Simulation summary

Li2 Nb1 O6 Ta1 (space group P4/m); DFT-PBEsol; formation enthalpy: -2.60 eV atom⁻¹
AuC6 (space group P6/mmm); PET-OMAD-S (machine-learned potential); formation enthalpy: 0.42 eV atom⁻¹
Bi2 Pb1 Te4, two-dimensional crystal; vdW-DF-C09; formation enthalpy: -0.22 eV atom⁻¹
Ba2HfZrO6 (space group P4/mmm); DFT (r2SCAN) (remark: doubtful: it includes the strain energy of another functional's geometry); formation enthalpy: -3.70 eV atom⁻¹
Ge1 Nb2 Si3 Ta2 (space group Pm); PET-OMAD-S (machine-learned potential); formation enthalpy: -0.37 eV atom⁻¹
ordered W₀.₅Mo₀.₅S₃ (space group P4mm); DFT (r2SCAN) (remark: doubtful: it includes the strain energy of another functional's geometry); formation enthalpy: -0.14 eV atom⁻¹
C1 Ge7 (space group P3m1); MS2 (remark: doubtful: it includes the strain energy of another functional's geometry); formation enthalpy: 0.36 eV atom⁻¹
In2NP (space group P-3m1); PET-OMAD-S (machine-learned potential) (remark: doubtful: it includes the strain energy of another functional's geometry); formation enthalpy: 0.36 eV atom⁻¹